crystal  space group  system  theory  remark  result
TeSe2  C2/m  sheet, 2 layers  rVV10  -  cleavage energy 0.50 J/m2
ullmannite-type IrBiSe  -  (001) slab, 9.4-Å-thick slab  PET-OMAD-S+D3(BJ) (machine-learned potential)  -  surface energy 1.55 J/m2
orthorhombic LiVPO$_{5}$  -  -  PBEsol  -  largest spin moment on one atom 0.967 μB
Sc4AgZn2Al  R-3m  (10-10) surface, 6.8 Å film  HSE06  doubtful: it includes the strain energy of another functional's geometry  surface energy 1.52 J/m2
RhPd6Ni  P4/mmm  -  PBEsol  -  density of states within about 0.4 eV of the Fermi level 1.640 states/eV per atom; spin polarisation near the Fermi level -21.45 %; largest spin moment on one atom 0.860 μB
ScHfRuCo  F$\bar{4}$3m  (110) slab, 6.7-Å-thick slab  r2SCAN+rVV10  -  surface energy 2.55 J/m2
Pd4Cu5  I4/mmm  (110) surface, 5.7 Å film  r2SCAN  -  calculated band gap 0.00 eV
Ti$_{2}$Pt$_{9}$In  P4/mmm  -  LDA  -  calculated band gap 0.00 eV